Simulation summary

Compound & Space group & Method & Atomic volume [A^3/atom] \\
\hline
MoNb5 & Cmmm, #65 & OFR2 & 17.2 \\